r2SCAN+rVV10 run on hydroxylated (0001) surface of α-Al2O3 at a bridging OH coverage of 15.3 nm⁻², band of the antisymmetric Al-O stretch of OH bonded to three Al (mixed with the skeletal bend at Al bonded to six O; one mode per cell) at the reacting site after the step O-SiMe3* + AlMe3 → O-AlMe2* + SiMe4 (earlier: SiMe3(NMe2) binds at O-H and loses NMe2 as HNMe2), 1.4 nm² per periodic cell (remark: the product may have lower forms; less sure, as it couples to atoms that were held) finished: relative contribution of the named vibration to the band = 33 %
r2SCAN+rVV10 run on (101) surface of α-cristobalite SiO2 with 4.9 Q³ silanols/nm², band of the torsion of OH bonded to Hf (one mode per cell) at the reacting site after the step Hf-O-H* + Hf(NMe2)4 → Hf-O-Hf(NMe2)3* + HNMe2 (earlier: HfCl4 binds at O-H and loses Cl as HCl, then H2O replaces the grafted group's Cl with OH, releasing HCl (three times)), 1.6 nm² per periodic cell (remark: the product may have lower forms; less sure, as it couples to atoms that were held) finished: relative contribution of the named vibration to the band = 71 %